crystal, space group, system, functional, calculated min. direct gap [eV]
Li₂SnF₆, P3̄1m, -, M05-2X, 12.14
HgZn2Te3, P3m1, +2.4% shear strain between [1-100] and [11-20], r2SCAN, 0.601